Computed values

Calculations on a surface Ru atom (bonded to H and 9 Ru, and to C and B of the adsorbate; 0.1 Å above the adsorbate-free surface's top heavy atom; one of 3 alike) beside intact adsorbed BMe3 on bare Ru(0001) surface (θ = 0.99 nm⁻²) with r²SCAN ΔSCF on r²SCAN+rVV10 geometries (remark: its lab check passed, but had no case like this) yield a Ru 3d5/2 BE (vs. E_F, one-point calibration to experiment) of 279.79 eV, a Ru 3d5/2 core-level shift with respect to the substrate line of -0.20 eV, an initial-state component of the Ru 3d5/2 binding energy shift with respect to the substrate line of -0.17 eV and a final-state relaxation term in BE(Ru 3d5/2) − BE(substrate Ru 3d5/2) of -0.03 eV.
With r²SCAN ΔSCF on r²SCAN+rVV10 geometries, we obtain for a Ru atom (in a molecule with no bond to the surface; bonded to 10 C) of intact adsorbed Ru(EtCp)2 on a-HfO2 functionalized with OH at 6.7 groups/nm² (θ = 0.84 nm⁻²) (remark: its lab check passed, but had no case like this; one small patch, and a learned potential made the glass; its calibration, in a metal, may not carry over; less sure for a transition metal in a compound) a Ru 3d5/2 core-level binding energy (CLBE, from the surface's pre-adsorption vacuum level, aligned to one measured peak) of 284.91 eV.